Simulation summary

Crystal  System  Method  TS distance between the two Si atoms that become bonded [Å]  d(H–Si) at the TS (bond formed) [Å]  Transition-state interatomic distance of the Si–H bond broken in the reaction [Å]  Lower limit of the transition-state imaginary frequency [1/cm]
otherwise chlorine-covered silicon (001)-(2×1) surface  reaction SiH4(g) → SiH3* + H* (dissociative adsorption) at the two atoms of one dimer (bare Si and bare Si), surface cell area 2.36 nm²  r²SCAN+rVV10  2.84  1.58  1.76  196